Simulation summary

compound	theory	remark	result
melt-quenched amorphous (Al2O3)0.515(TiO2)0.288(BaO)0.197	r²SCAN+rVV10	a learned potential made the glass	harmonic lattice specific heat C_V at 100 K 0.218 J/g·K; harmonic lattice specific heat C_V at 150 K 0.348 J/g·K; harmonic lattice specific heat C_V at 200 K 0.458 J/g·K; harmonic lattice specific heat C_V at 250 K 0.548 J/g·K; harmonic lattice specific heat C_V at 300 K 0.618 J/g·K; harmonic lattice specific heat C_V at 400 K 0.713 J/g·K
amorphous Si56Ca44 oxide	r²SCAN+rVV10	a learned potential made the glass	harmonic lattice specific heat C_V at 100 K 0.294 J/g·K; harmonic lattice specific heat C_V at 150 K 0.447 J/g·K; harmonic lattice specific heat C_V at 200 K 0.565 J/g·K; harmonic lattice specific heat C_V at 250 K 0.658 J/g·K; harmonic lattice specific heat C_V at 300 K 0.733 J/g·K; harmonic lattice specific heat C_V at 400 K 0.841 J/g·K
melt-quenched amorphous Si23Se77	r²SCAN+rVV10	a learned potential made the glass	harmonic lattice specific heat C_V at 500 K 0.357 J/g·K; harmonic lattice specific heat C_V at 600 K 0.361 J/g·K
amorphous Al74Hf16Lu10 oxide	r²SCAN+rVV10	a learned potential made the glass	harmonic lattice specific heat C_V at 500 K 0.599 J/g·K; harmonic lattice specific heat C_V at 600 K 0.628 J/g·K
melt-quenched amorphous (Ta2O5)0.63(Ga2O3)0.37	r²SCAN+rVV10	a learned potential made the glass	harmonic lattice specific heat C_V at 100 K 0.143 J/g·K; harmonic lattice specific heat C_V at 150 K 0.210 J/g·K; harmonic lattice specific heat C_V at 200 K 0.261 J/g·K; harmonic lattice specific heat C_V at 250 K 0.300 J/g·K; harmonic lattice specific heat C_V at 300 K 0.330 J/g·K; harmonic lattice specific heat C_V at 400 K 0.370 J/g·K
amorphous Ge32Sb27Se41	r²SCAN+rVV10	a learned potential made the glass	harmonic lattice specific heat C_V at 500 K 0.277 J/g·K; harmonic lattice specific heat C_V at 600 K 0.279 J/g·K
melt-quenched amorphous Ag21Ge44Te35	r²SCAN+rVV10	a learned potential made the glass	harmonic lattice specific heat C_V at 100 K 0.195 J/g·K; harmonic lattice specific heat C_V at 150 K 0.222 J/g·K; harmonic lattice specific heat C_V at 200 K 0.234 J/g·K; harmonic lattice specific heat C_V at 250 K 0.240 J/g·K; harmonic lattice specific heat C_V at 300 K 0.243 J/g·K; harmonic lattice specific heat C_V at 400 K 0.247 J/g·K
a-Ni82P18	DFT-r2SCAN	a learned potential made the glass	harmonic lattice specific heat C_V at 500 K 0.447 J/g·K; harmonic lattice specific heat C_V at 600 K 0.452 J/g·K
melt-quenched amorphous (Nb2O5)0.574(SiO2)0.361(Ta2O5)0.066	r²SCAN+rVV10	a learned potential made the glass; the cells have voids	harmonic lattice specific heat C_V at 100 K 0.197 J/g·K; harmonic lattice specific heat C_V at 150 K 0.298 J/g·K; harmonic lattice specific heat C_V at 200 K 0.377 J/g·K; harmonic lattice specific heat C_V at 250 K 0.437 J/g·K; harmonic lattice specific heat C_V at 300 K 0.484 J/g·K; harmonic lattice specific heat C_V at 400 K 0.548 J/g·K
melt-quenched amorphous Si5Te32Se63	r²SCAN+rVV10	a learned potential made the glass	harmonic lattice specific heat C_V at 500 K 0.266 J/g·K; harmonic lattice specific heat C_V at 600 K 0.268 J/g·K
melt-quenched amorphous (HfO2)0.46(SiO2)0.391(Al2O3)0.149	r²SCAN+rVV10	a learned potential made the glass	harmonic lattice specific heat C_V at 500 K 0.509 J/g·K; harmonic lattice specific heat C_V at 600 K 0.534 J/g·K
melt-quenched amorphous Zr0.58Hf0.42O1.217N0.522	r²SCAN+rVV10	a learned potential made the glass	harmonic lattice specific heat C_V at 100 K 0.135 J/g·K; harmonic lattice specific heat C_V at 150 K 0.206 J/g·K; harmonic lattice specific heat C_V at 200 K 0.263 J/g·K; harmonic lattice specific heat C_V at 250 K 0.304 J/g·K; harmonic lattice specific heat C_V at 300 K 0.335 J/g·K; harmonic lattice specific heat C_V at 400 K 0.373 J/g·K
amorphous Mo72B28	DFT-r2SCAN	a learned potential made the glass	harmonic lattice specific heat C_V at 100 K 0.156 J/g·K; harmonic lattice specific heat C_V at 150 K 0.214 J/g·K; harmonic lattice specific heat C_V at 200 K 0.250 J/g·K; harmonic lattice specific heat C_V at 250 K 0.275 J/g·K; harmonic lattice specific heat C_V at 300 K 0.291 J/g·K; harmonic lattice specific heat C_V at 400 K 0.312 J/g·K
melt-quenched amorphous Sn9Sb16Se75	r²SCAN+rVV10	a learned potential made the glass	harmonic lattice specific heat C_V at 100 K 0.209 J/g·K; harmonic lattice specific heat C_V at 150 K 0.241 J/g·K; harmonic lattice specific heat C_V at 200 K 0.256 J/g·K; harmonic lattice specific heat C_V at 250 K 0.264 J/g·K; harmonic lattice specific heat C_V at 300 K 0.268 J/g·K; harmonic lattice specific heat C_V at 400 K 0.273 J/g·K
melt-quenched amorphous (Ta2O5)0.905(GeO2)0.095	r²SCAN+rVV10	a learned potential made the glass	harmonic lattice specific heat C_V at 500 K 0.353 J/g·K; harmonic lattice specific heat C_V at 600 K 0.366 J/g·K
melt-quenched amorphous Al0.65Ca0.19Si0.16O0.774N0.474	r²SCAN+rVV10	a learned potential made the glass	harmonic lattice specific heat C_V at 500 K 0.958 J/g·K; harmonic lattice specific heat C_V at 600 K 1.01 J/g·K